Computed values

r2SCAN+U predicts that Zn2NiSeO6 (C2/c) has a second-order elastic constant C11 of 249 GPa, a second-order elastic constant C12 of 96.7 GPa, a second-order elastic constant C13 of 103 GPa, a second-order elastic constant C22 of 292 GPa, a second-order elastic constant C23 of 123 GPa and a second-order elastic constant C33 of 307 GPa.
r2SCAN+rVV10 gives HgIn4Se3 (Pmn2_1, No. 31) (remark: elastically unstable) a second-order elastic constant C44 of 7.6 GPa, a second-order elastic constant C55 of 6.4 GPa and a second-order elastic constant C66 of -4.1 GPa.
r2SCAN+rVV10 predicts that AgBiSe2 (P-3m1, No. 164) has a second-order elastic constant C11 of 93.7 GPa, a second-order elastic constant C12 of 49.5 GPa, a second-order elastic constant C13 of 49.7 GPa, a second-order elastic constant C33 of 102 GPa, a second-order elastic constant C44 of 15.1 GPa and a second-order elastic constant C14 of 5.9 GPa.
r²SCAN predicts that Ir3Mg2Zn3 (Amm2, No. 38) has a second-order elastic constant C11 of 287 GPa, a second-order elastic constant C12 of 128 GPa, a second-order elastic constant C13 of 116 GPa, a second-order elastic constant C22 of 219 GPa, a second-order elastic constant C23 of 112 GPa and a second-order elastic constant C33 of 208 GPa.
r²SCAN predicts that AlMo6Ti2 (C2/m, No. 12) has a second-order elastic constant C11 of 309 GPa, a second-order elastic constant C12 of 170 GPa, a second-order elastic constant C13 of 146 GPa, a second-order elastic constant C22 of 305 GPa, a second-order elastic constant C23 of 151 GPa and a second-order elastic constant C33 of 345 GPa.
r²SCAN gives Hf2Pt9Cu (P4/mmm) a second-order elastic constant C11 of 335 GPa, a second-order elastic constant C12 of 194 GPa, a second-order elastic constant C13 of 203 GPa, a second-order elastic constant C33 of 328 GPa, a second-order elastic constant C44 of 117 GPa and a second-order elastic constant C66 of 106 GPa.
r2SCAN+rVV10 predicts that Cl4Pb (C2/c, No. 15) has a second-order elastic constant C46 of -0.8 GPa.
r²SCAN predicts that Bi2Ti3Zr2 (C2/m, No. 12) has a second-order elastic constant C46 of 6.1 GPa.